Relaxed structures from a DFT study of Zn on Ge's site at the perfect screw dislocation in Ge (Fd-3m)

They can include metastable forms and reference structures, such as a clean host or a free molecule. Learned potentials proposed many of the starting structures, and made any amorphous part.

The defect in the dipole's cell (Ge575Zn, charge -1, net moment 1 μB), relaxed in r2SCAN:
576
Lattice="21.2816 -19.7002 2.0054 20.7081 19.7002 -2.014 0 0 16.0607" pbc="T T T"
Ge 30.174 10.248 -0.999
Ge 27.838 9.479 -0.772
Ge 13.868 6.909 -0.666
Ge 13.872 9.37 -0.734
Ge 25.524 6.193 -0.562
Ge 16.189 10.214 -0.592
Ge 23.176 10.289 -0.568
Ge 16.184 12.679 -0.562
Ge 25.486 13.592 -0.606
Ge 18.555 6.141 -0.493
Ge 20.87 6.985 -0.481
Ge 20.857 9.446 -0.527
Ge 23.165 12.751 -0.517
Ge 18.5 13.518 -0.48
Ge 18.588 3.682 -0.345
Ge 18.468 15.979 -0.341
Ge 20.777 16.827 -0.315
Ge 20.715 19.284 -0.054
Ge 14.191 -0.474 0.048
Ge 16.449 0.38 -0.035
Ge 40.809 0.398 -0.003
Ge 5.838 0.472 0.085
Ge 30.064 0.539 0.28
Ge 25.756 -3.664 0.406
Ge 14.116 -2.939 0.374
Ge 5.714 2.921 0.374
Ge 36.064 3.585 0.43
Ge 28.075 -2.819 0.549
Ge 33.764 2.668 0.556
Ge 8.046 3.672 0.628
Ge 11.826 -6.297 0.75
Ge 11.836 -3.876 0.668
Ge 8.047 6.152 0.73
Ge 30.461 -6.972 0.858
Ge 31.355 6.963 0.887
Ge 10.362 9.425 1.003
Ge 31.359 9.426 0.957
Ge 9.472 -6.989 1.086
Ge 10.361 6.956 1.086
Ge 32.77 -6.157 1.207
Ge 29 6.274 1.218
Ge 12.697 10.206 1.226
Ge 32.798 -3.676 1.293
Ge 28.994 3.854 1.298
Ge 26.678 10.29 1.287
Ge 26.674 12.758 1.348
Ge 7.062 -2.774 1.441
Ge 12.753 2.8 1.401
Ge 15.052 6.11 1.391
Ge 17.362 9.408 1.432
Ge 24.35 9.472 1.421
Ge 15.008 13.515 1.425
Ge 35.104 -2.851 1.5
Ge 15.072 3.647 1.546
Ge 22.044 6.169 1.534
Ge 17.372 6.946 1.486
Ge 24.36 7.012 1.456
Ge 19.68 10.249 1.479
Ge 19.666 12.709 1.522
Ge 21.981 13.55 1.516
Ge 4.747 -3.639 1.563
Ge 26.713 2.918 1.589
Ge 10.755 -0.567 1.674
Ge 19.763 2.858 1.698
Ge 22.07 3.708 1.675
Ge 21.946 16.009 1.661
Zn 34.966 -0.446 1.927
Ge 26.634 0.454 1.915
Ge 17.541 -0.453 2.034
Ge 24.376 -0.399 1.993
Ge 37.244 0.345 2.011
Ge 2.289 0.439 1.989
Ge 12.972 0.371 1.962
Ge 19.843 0.403 1.98
Ge 6.974 -0.339 2.116
Ge 20.036 -16.844 2.284
Ge 22.34 -15.987 2.299
Ge 22.239 -3.7 2.3
Ge 17.596 -2.912 2.277
Ge 24.545 -2.846 2.343
Ge 22.321 -13.527 2.436
Ge 19.955 -7.004 2.439
Ge 22.269 -6.158 2.447
Ge 15.288 -3.756 2.383
Ge 37.279 2.799 2.38
Ge 4.543 3.741 2.388
Ge 17.649 -12.778 2.485
Ge 24.635 -12.685 2.51
Ge 17.645 -10.312 2.533
Ge 24.636 -10.223 2.543
Ge 19.964 -9.465 2.486
Ge 15.301 -6.215 2.525
Ge 15.331 -13.635 2.584
Ge 26.962 -6.918 2.615
Ge 10.625 -2.894 2.615
Ge 12.986 -9.502 2.741
Ge 26.953 -9.377 2.681
Ge 12.989 -7.05 2.744
Ge 29.334 -3.64 2.683
Ge 32.565 3.625 2.677
Ge 29.3 -6.116 2.802
Ge 9.201 3.008 2.761
Ge 32.545 6.097 2.814
Ge 30.111 0.59 2.93
Ge 9.104 0.597 3.047
Ge 30.177 10.263 3.022
Ge 33.981 -7.036 3.215
Ge 8.299 -6.131 3.165
Ge 30.207 3.001 3.216
Ge 11.55 6.117 3.165
Ge 8.314 -3.655 3.284
Ge 31.649 -2.855 3.328
Ge 11.553 3.645 3.312
Ge 27.848 7.017 3.289
Ge 13.865 9.405 3.286
Ge 27.845 9.478 3.274
Ge 13.874 6.937 3.356
Ge 16.188 10.225 3.42
Ge 23.173 10.279 3.444
Ge 16.177 12.689 3.446
Ge 25.483 13.579 3.396
Ge 36.261 -3.71 3.526
Ge 18.548 6.133 3.518
Ge 25.526 6.199 3.461
Ge 20.865 6.978 3.529
Ge 20.854 9.438 3.484
Ge 23.164 12.74 3.494
Ge 18.494 13.526 3.536
Ge 3.543 -2.836 3.632
Ge 16.264 2.819 3.614
Ge 25.544 3.741 3.59
Ge 38.577 -2.888 3.684
Ge 23.239 2.892 3.705
Ge 18.577 3.671 3.665
Ge 18.462 15.988 3.67
Ge 20.771 16.831 3.705
Ge 38.55 -0.419 3.922
Ge 27.979 -0.341 3.862
Ge 3.379 -0.391 3.986
Ge 21.005 -0.422 4.019
Ge 16.31 0.371 3.987
Ge 23.288 0.437 3.988
Ge 33.994 0.44 3.973
Ge 40.849 0.405 4.004
Ge 20.705 19.286 3.996
Ge 13.99 -0.489 4.098
Ge 5.637 0.459 4.067
Ge 23.52 -16.807 4.278
Ge 18.861 -16.017 4.328
Ge 18.766 -3.732 4.302
Ge 21.072 -2.878 4.276
Ge 31.797 -0.53 4.304
Ge 18.79 -6.191 4.44
Ge 25.752 -3.639 4.415
Ge 14.113 -2.939 4.388
Ge 5.712 2.923 4.391
Ge 36.057 3.641 4.431
Ge 18.842 -13.56 4.469
Ge 25.809 -13.501 4.52
Ge 21.155 -12.714 4.455
Ge 21.146 -10.255 4.495
Ge 23.464 -9.413 4.535
Ge 16.476 -7.032 4.52
Ge 23.458 -6.952 4.481
Ge 28.07 -2.778 4.528
Ge 14.164 -12.796 4.634
Ge 16.479 -9.493 4.556
Ge 25.777 -6.107 4.575
Ge 11.78 -3.689 4.644
Ge 33.73 2.803 4.628
Ge 28.129 -12.684 4.692
Ge 14.164 -10.338 4.698
Ge 28.132 -10.226 4.705
Ge 7.991 3.86 4.683
Ge 11.782 -6.17 4.751
Ge 8.002 6.281 4.76
Ge 30.472 -6.977 4.88
Ge 31.36 6.947 4.891
Ge 30.461 -9.439 4.958
Ge 10.366 9.433 5.019
Ge 31.356 9.414 4.966
Ge 9.466 -6.969 5.112
Ge 10.357 6.972 5.094
Ge 32.824 -6.277 5.21
Ge 29.044 6.147 5.246
Ge 32.838 -3.853 5.28
Ge 29.047 3.667 5.346
Ge 12.695 10.219 5.269
Ge 26.661 10.314 5.3
Ge 7.074 -2.816 5.421
Ge 12.764 2.761 5.449
Ge 15.051 6.094 5.404
Ge 17.363 9.405 5.443
Ge 24.345 9.472 5.438
Ge 26.658 12.771 5.367
Ge 15.014 13.5 5.45
Ge 22.036 6.172 5.548
Ge 17.37 6.94 5.5
Ge 24.351 7.012 5.473
Ge 19.682 10.246 5.491
Ge 19.671 12.709 5.532
Ge 21.989 13.552 5.527
Ge 4.755 -3.66 5.564
Ge 35.114 -2.9 5.56
Ge 26.714 2.92 5.604
Ge 15.081 3.625 5.565
Ge 9.072 0.551 5.689
Ge 19.755 2.859 5.709
Ge 22.062 3.713 5.686
Ge 21.958 16.013 5.67
Ge 35.153 -0.428 5.914
Ge 26.835 0.47 5.888
Ge 17.537 -0.457 5.999
Ge 6.856 -0.387 5.98
Ge 24.516 -0.389 5.999
Ge 19.819 0.403 5.967
Ge 37.432 0.374 6
Ge 12.854 0.325 6.127
Ge 2.295 0.437 6.063
Ge 20.05 -16.84 6.288
Ge 22.354 -15.992 6.312
Ge 22.251 -3.688 6.319
Ge 17.588 -2.912 6.283
Ge 22.33 -13.532 6.449
Ge 15.283 -3.761 6.401
Ge 24.565 -2.836 6.367
Ge 37.272 2.819 6.365
Ge 4.541 3.741 6.402
Ge 17.657 -12.755 6.5
Ge 24.644 -12.689 6.526
Ge 19.97 -9.453 6.503
Ge 19.963 -6.993 6.459
Ge 15.301 -6.22 6.532
Ge 22.279 -6.148 6.464
Ge 15.341 -13.599 6.607
Ge 17.653 -10.295 6.55
Ge 24.636 -10.231 6.557
Ge 26.954 -6.949 6.623
Ge 9.202 2.875 6.629
Ge 12.979 -9.501 6.724
Ge 26.961 -9.415 6.689
Ge 12.979 -7.039 6.708
Ge 29.277 -3.657 6.666
Ge 32.501 3.659 6.731
Ge 29.277 -6.128 6.812
Ge 10.627 -3.022 6.777
Ge 31.702 -0.606 6.936
Ge 32.521 6.125 6.852
Ge 30.174 10.25 7.032
Ge 10.725 -0.612 7.062
Ge 8.279 -6.127 7.19
Ge 31.628 -3.017 7.211
Ge 11.53 6.111 7.172
Ge 33.977 -7.023 7.281
Ge 8.276 -3.657 7.332
Ge 11.512 3.637 7.295
Ge 27.837 7.028 7.253
Ge 13.872 9.367 7.295
Ge 27.839 9.479 7.258
Ge 30.195 2.882 7.383
Ge 13.868 6.908 7.363
Ge 16.189 10.212 7.433
Ge 25.488 13.59 7.423
Ge 18.556 6.14 7.534
Ge 25.524 6.194 7.469
Ge 20.87 6.984 7.548
Ge 20.858 9.445 7.501
Ge 23.177 10.287 7.461
Ge 16.185 12.674 7.462
Ge 23.166 12.749 7.512
Ge 18.5 13.514 7.549
Ge 36.272 -3.738 7.569
Ge 3.565 -2.84 7.637
Ge 16.283 2.827 7.64
Ge 25.539 3.736 7.608
Ge 38.58 -2.902 7.71
Ge 23.231 2.893 7.712
Ge 18.589 3.681 7.684
Ge 18.472 15.973 7.688
Ge 20.78 16.825 7.714
Ge 33.834 0.317 7.886
Ge 3.524 -0.391 8.013
Ge 20.982 -0.42 8.007
Ge 27.851 -0.385 8.024
Ge 38.522 -0.448 8.002
Ge 16.449 0.38 7.995
Ge 23.284 0.435 7.952
Ge 40.807 0.404 8.035
Ge 20.71 19.28 7.979
Ge 14.192 -0.474 8.078
Ge 5.841 0.471 8.118
Ge 23.516 -16.804 8.306
Ge 18.868 -16.023 8.331
Ge 18.758 -3.725 8.313
Ge 21.064 -2.875 8.287
Ge 30.065 0.555 8.317
Ge 25.755 -3.662 8.435
Ge 14.117 -2.939 8.404
Ge 5.715 2.92 8.406
Ge 36.067 3.617 8.436
Ge 18.84 -13.565 8.478
Ge 25.811 -13.501 8.545
Ge 21.153 -12.72 8.464
Ge 21.145 -10.262 8.508
Ge 23.462 -9.419 8.548
Ge 16.467 -7.029 8.537
Ge 23.454 -6.96 8.497
Ge 18.783 -6.186 8.454
Ge 16.474 -9.489 8.573
Ge 25.774 -6.124 8.588
Ge 28.073 -2.815 8.576
Ge 33.749 2.753 8.567
Ge 14.148 -12.775 8.653
Ge 14.147 -10.307 8.713
Ge 11.837 -3.877 8.698
Ge 8.047 3.671 8.659
Ge 28.124 -12.664 8.76
Ge 28.128 -10.21 8.751
Ge 11.827 -6.297 8.78
Ge 8.047 6.151 8.76
Ge 30.465 -6.968 8.891
Ge 31.35 6.977 8.924
Ge 30.464 -9.435 8.974
Ge 10.361 9.422 9.034
Ge 31.357 9.436 8.993
Ge 9.473 -6.988 9.117
Ge 10.361 6.954 9.116
Ge 32.781 -6.17 9.244
Ge 32.777 -3.693 9.338
Ge 28.987 3.859 9.33
Ge 28.996 6.279 9.25
Ge 12.697 10.196 9.257
Ge 26.678 10.29 9.318
Ge 12.754 2.8 9.431
Ge 15.052 6.109 9.421
Ge 26.674 12.758 9.378
Ge 7.064 -2.775 9.47
Ge 17.372 6.944 9.514
Ge 24.36 7.013 9.487
Ge 17.364 9.403 9.458
Ge 24.351 9.473 9.452
Ge 19.68 10.247 9.507
Ge 15.014 13.483 9.459
Ge 21.982 13.549 9.544
Ge 4.749 -3.641 9.592
Ge 35.108 -2.937 9.594
Ge 26.709 2.92 9.62
Ge 15.072 3.647 9.576
Ge 22.044 6.169 9.565
Ge 19.668 12.706 9.552
Ge 10.757 -0.568 9.704
Ge 19.763 2.859 9.729
Ge 22.07 3.709 9.706
Ge 21.948 16.006 9.691
Ge 34.971 -0.491 9.909
Ge 26.633 0.455 9.941
Ge 24.375 -0.398 10.022
Ge 2.286 0.438 10.02
Ge 12.973 0.37 9.993
Ge 19.843 0.404 10.01
Ge 37.294 0.367 10.021
Ge 17.542 -0.452 10.065
Ge 6.979 -0.34 10.146
Ge 20.036 -16.84 10.308
Ge 22.342 -15.985 10.33
Ge 22.238 -3.699 10.33
Ge 17.597 -2.91 10.307
Ge 15.289 -3.755 10.414
Ge 24.543 -2.845 10.372
Ge 37.247 2.817 10.395
Ge 4.541 3.739 10.419
Ge 22.32 -13.527 10.466
Ge 17.653 -12.769 10.511
Ge 24.634 -12.686 10.541
Ge 19.965 -9.463 10.515
Ge 19.956 -7.002 10.469
Ge 22.269 -6.157 10.477
Ge 15.333 -13.613 10.608
Ge 17.647 -10.307 10.562
Ge 24.634 -10.225 10.573
Ge 26.957 -6.922 10.645
Ge 15.302 -6.213 10.556
Ge 10.626 -2.895 10.645
Ge 26.951 -9.38 10.712
Ge 29.312 -3.652 10.712
Ge 32.551 3.632 10.706
Ge 12.985 -9.498 10.773
Ge 12.989 -7.047 10.775
Ge 29.293 -6.126 10.835
Ge 9.201 3.007 10.792
Ge 32.545 6.103 10.846
Ge 30.093 0.596 10.941
Ge 9.107 0.597 11.078
Ge 30.176 10.266 11.057
Ge 8.3 -6.131 11.196
Ge 30.197 3.003 11.25
Ge 11.55 6.116 11.195
Ge 33.981 -7.051 11.254
Ge 8.315 -3.656 11.314
Ge 11.553 3.644 11.342
Ge 27.847 7.02 11.322
Ge 13.865 9.4 11.319
Ge 27.844 9.48 11.306
Ge 31.625 -2.899 11.364
Ge 13.874 6.934 11.387
Ge 16.192 10.212 11.449
Ge 25.483 13.579 11.426
Ge 18.547 6.134 11.549
Ge 25.525 6.201 11.493
Ge 20.854 9.438 11.514
Ge 23.173 10.28 11.474
Ge 16.184 12.668 11.477
Ge 23.163 12.74 11.525
Ge 36.278 -3.76 11.599
Ge 16.265 2.82 11.644
Ge 25.544 3.742 11.623
Ge 20.864 6.978 11.56
Ge 18.496 13.52 11.566
Ge 38.585 -2.911 11.72
Ge 3.544 -2.837 11.66
Ge 23.239 2.893 11.737
Ge 18.577 3.673 11.696
Ge 18.466 15.981 11.714
Ge 20.773 16.828 11.734
Ge 27.971 -0.342 11.892
Ge 38.518 -0.454 11.984
Ge 3.381 -0.392 12.014
Ge 21.006 -0.421 12.05
Ge 16.31 0.372 12.017
Ge 23.288 0.438 12.018
Ge 33.963 0.352 12.047
Ge 40.824 0.397 12.027
Ge 20.699 19.282 12.02
Ge 13.991 -0.489 12.129
Ge 5.639 0.458 12.095
Ge 23.518 -16.809 12.31
Ge 18.766 -3.732 12.332
Ge 21.072 -2.877 12.307
Ge 31.736 -0.578 12.296
Ge 18.854 -16.035 12.354
Ge 25.746 -3.641 12.445
Ge 14.113 -2.938 12.419
Ge 5.712 2.922 12.421
Ge 18.829 -13.573 12.497
Ge 21.146 -12.725 12.484
Ge 21.14 -10.263 12.525
Ge 23.453 -6.956 12.511
Ge 18.79 -6.191 12.471
Ge 36.062 3.629 12.474
Ge 25.806 -13.504 12.551
Ge 16.479 -9.493 12.587
Ge 23.459 -9.419 12.565
Ge 16.476 -7.032 12.551
Ge 25.773 -6.11 12.605
Ge 28.061 -2.78 12.562
Ge 33.744 2.78 12.62
Ge 14.165 -12.794 12.665
Ge 28.127 -12.687 12.723
Ge 14.164 -10.337 12.73
Ge 28.129 -10.23 12.736
Ge 11.78 -3.689 12.676
Ge 7.991 3.859 12.714
Ge 11.782 -6.17 12.783
Ge 8.001 6.279 12.791
Ge 30.465 -6.984 12.913
Ge 31.362 6.939 12.926
Ge 30.457 -9.445 12.988
Ge 31.358 9.41 12.999
Ge 9.466 -6.967 13.146
Ge 10.356 6.969 13.124
Ge 10.364 9.431 13.05
Ge 32.819 -6.29 13.244
Ge 32.831 -3.869 13.321
Ge 29.043 6.147 13.278
Ge 12.693 10.215 13.3
Ge 26.659 10.316 13.332
Ge 29.051 3.669 13.385
Ge 15.051 6.094 13.435
Ge 26.656 12.772 13.398
Ge 7.074 -2.816 13.451
Ge 12.764 2.761 13.479
Ge 17.371 6.94 13.533
Ge 24.35 7.013 13.504
Ge 17.363 9.404 13.477
Ge 24.344 9.473 13.469
Ge 19.683 10.246 13.522
Ge 15.019 13.476 13.475
Ge 4.754 -3.66 13.594
Ge 35.118 -2.947 13.61
Ge 26.716 2.919 13.636
Ge 15.081 3.625 13.597
Ge 22.035 6.173 13.579
Ge 19.67 12.708 13.565
Ge 21.988 13.553 13.557
Ge 9.072 0.551 13.719
Ge 19.755 2.86 13.74
Ge 22.061 3.714 13.717
Ge 21.957 16.014 13.703
Ge 26.834 0.47 13.922
Ge 17.537 -0.456 14.03
Ge 35.151 -0.487 13.98
Ge 6.856 -0.387 14.01
Ge 24.515 -0.39 14.03
Ge 19.819 0.403 13.998
Ge 2.29 0.435 14.084
Ge 37.421 0.351 14.066
Ge 12.854 0.325 14.158
Ge 20.038 -16.849 14.323
Ge 22.345 -15.999 14.341
Ge 22.251 -3.689 14.35
Ge 17.588 -2.912 14.313
Ge 15.283 -3.762 14.432
Ge 24.563 -2.838 14.399
Ge 37.266 2.8 14.412
Ge 4.538 3.739 14.431
Ge 22.323 -13.538 14.479
Ge 17.654 -12.764 14.532
Ge 19.967 -9.457 14.534
Ge 19.961 -6.997 14.489
Ge 22.277 -6.15 14.495
Ge 15.336 -13.608 14.638
Ge 24.638 -12.694 14.555
Ge 17.65 -10.302 14.58
Ge 24.631 -10.236 14.587
Ge 15.301 -6.221 14.563
Ge 26.956 -9.419 14.719
Ge 12.979 -7.041 14.74
Ge 26.948 -6.954 14.652
Ge 29.268 -3.664 14.693
Ge 9.202 2.876 14.66
Ge 12.98 -9.504 14.757
Ge 29.269 -6.134 14.843
Ge 10.627 -3.021 14.808
Ge 32.53 3.602 14.773
Ge 31.694 -0.601 14.915
Ge 32.527 6.089 14.876
Ge 10.725 -0.611 15.093
Ge 8.277 -6.125 15.222
Ge 31.611 -3.014 15.237
Ge 11.53 6.112 15.203
Ge 33.974 -7.027 15.317
Ge 11.513 3.638 15.325
Ge 27.838 7.028 15.285
Ge 8.275 -3.655 15.364
Ge 30.203 2.868 15.415
Ge 36.272 -3.774 15.623
Ge 25.54 3.736 15.64
Ge 38.573 -2.899 15.742
Ge 3.564 -2.84 15.667
Ge 16.282 2.827 15.671
Ge 23.232 2.892 15.742
Ge 33.79 0.171 15.947
Ge 3.52 -0.391 16.038
Ge 20.982 -0.421 16.037
Ge 23.284 0.434 15.984
Ge 27.847 -0.389 16.059
Ge 38.526 -0.444 16.077
Ge 23.512 -16.807 16.335
Ge 18.758 -3.727 16.343
Ge 21.064 -2.877 16.318
Ge 18.861 -16.034 16.369
Ge 18.835 -13.574 16.511
Ge 21.149 -12.726 16.496
Ge 21.142 -10.266 16.539
Ge 23.453 -6.962 16.527
Ge 18.782 -6.189 16.485
Ge 25.809 -13.503 16.575
Ge 16.472 -9.495 16.604
Ge 23.459 -9.422 16.579
Ge 16.466 -7.033 16.567
Ge 25.773 -6.126 16.619
Ge 14.148 -12.791 16.689
Ge 14.147 -10.318 16.745
Ge 28.121 -12.667 16.79
Ge 28.125 -10.213 16.781
Ge 30.46 -9.439 17.005
